Computed values

tetragonal YC2, +1.8% shear strain between [100] and [001] / vdW-DF / D(E) averaged from about 0.2 eV below to about 0.2 eV above EF 0.258 states/eV per atom / mean carrier speed at the Fermi energy 9.195 10⁵ m/s
EuCo4As3 (P4/mmm) / r2SCAN / D(E) averaged from about 0.2 eV below to about 0.2 eV above EF 0.524 states/eV per atom / spin polarisation near the Fermi level 15.50 % / largest single-site spin moment (m_max) 6.462 μ_B
Mo2P (#140), on the lattice of Mo2B / HSE06 / D(E) averaged from about 0.2 eV below to about 0.2 eV above EF 0.450 states/eV per atom
Sc3Pt2In (#123) / MN12-SX / D(E) averaged from about 0.2 eV below to about 0.2 eV above EF 0.375 states/eV per atom
Y4SiSe3 (#139) / r²SCAN+SOC / D(E) averaged from about 0.2 eV below to about 0.2 eV above EF 0.317 states/eV per atom
Mg6MnAs2 (#189), +1.5% uniaxial strain along [0001] / HSE06 / D(E) averaged from about 0.2 eV below to about 0.2 eV above EF 0.197 states/eV per atom / spin polarisation near the Fermi level -75.41 % / largest single-site spin moment (m_max) 4.248 μ_B
V7Mo2 (#12), +0.75% biaxial strain in the (100) plane / PBEsol / D(E) averaged from about 0.2 eV below to about 0.2 eV above EF 1.337 states/eV per atom / E_strain 1.463 meV per atom / mean biaxial stress (tension positive) 2.493 GPa
BaZn2Si (#194) / PBEsol / D(E) averaged from about 0.2 eV below to about 0.2 eV above EF 0.542 states/eV per atom / arithmetic mean of the Voigt and Reuss shear moduli 19.52 GPa / E_Hill 51.76 GPa / ΔE (vs. R3m phase) 18.61 meV per atom / VRH Poisson's ratio 0.326 / vL (polycrystal) 3.727 km s⁻¹
GeS2 (#194) / r²SCAN+D3(BJ) / D(E) averaged from about 0.2 eV below to about 0.2 eV above EF 0.379 states/eV per atom / ΔE (vs. P3121 phase) 424.2 meV per atom
SrSc2InGe (#107) / WC / D(E) averaged from about 0.2 eV below to about 0.2 eV above EF 1.178 states/eV per atom
Ta5Nb4 (#139) / r2SCAN / D(E) averaged from about 0.2 eV below to about 0.2 eV above EF 1.334 states/eV per atom
CoAgRu6 (#10) / r2SCAN / D(E) averaged from about 0.2 eV below to about 0.2 eV above EF 0.955 states/eV per atom / spin polarisation near the Fermi level -8.95 % / largest single-site spin moment (m_max) 2.040 μ_B
PtBiSe (Pmn21), +2.25% shear strain between [001] and [100] / WC / D(E) averaged from about 0.2 eV below to about 0.2 eV above EF 0.529 states/eV per atom
ordered In0.5Al0.5P0.25As0.75 (#65), at 2 GPa / r2SCAN / D(E) averaged from about 0.2 eV below to about 0.2 eV above EF 0.435 states/eV per atom
CoGe2 (#12), +2% biaxial strain in the (001) plane / HSE06 / D(E) averaged from about 0.2 eV below to about 0.2 eV above EF 0.365 states/eV per atom
Ir7Al (#139) / HSE12 / D(E) averaged from about 0.2 eV below to about 0.2 eV above EF 0.456 states/eV per atom
TaCuB (#63), at 8 GPa / HSE12s / D(E) averaged from about 0.2 eV below to about 0.2 eV above EF 0.295 states/eV per atom
rock-salt NbC, +0.8% biaxial strain in the (110) plane / LDA / D(E) averaged from about 0.2 eV below to about 0.2 eV above EF 0.375 states/eV per atom / mean carrier speed at the Fermi energy 7.888 10⁵ m/s
Y3VO6 (#146) / r²SCAN+D3(BJ)-ATM (remark: doubtful: the run may have ended in a false, metastable or unconverged electronic or spin state) / D(E) averaged from about 0.2 eV below to about 0.2 eV above EF 0.534 states/eV per atom / spin polarisation near the Fermi level 100 %
MgHfYAg (#99) / TM / D(E) averaged from about 0.2 eV below to about 0.2 eV above EF 1.091 states/eV per atom / mean carrier speed at the Fermi energy 2.659 10⁵ m/s
IrPt (#221) / PBEsol / D(E) averaged from about 0.2 eV below to about 0.2 eV above EF 1.529 states/eV per atom / mean carrier speed at the Fermi energy 3.568 10⁵ m/s / ΔE (vs. I41/amd phase) 353.2 meV per atom
OsRhPtNi (#47), +3.6% biaxial strain in the (010) plane / MVS / D(E) averaged from about 0.2 eV below to about 0.2 eV above EF 1.528 states/eV per atom / mean carrier speed at the Fermi energy 2.840 10⁵ m/s
LaPd3B (#221) / LDA (VWN) / D(E) averaged from about 0.2 eV below to about 0.2 eV above EF 0.852 states/eV per atom
RuO2 (P42/mnm), +1% biaxial strain in the (110) plane / PBEsol / D(E) averaged from about 0.2 eV below to about 0.2 eV above EF 0.597 states/eV per atom / E_strain 4.204 meV per atom / mean biaxial stress (tension positive) 6.707 GPa